Compound & Symmetry & Theory & D(E) averaged from about 0.2 eV below to about 0.2 eV above EF [states/eV per atom] \\
\hline
Rh-Sn compound RhSn₂ & I4/mcm & AM05 & 0.398 \\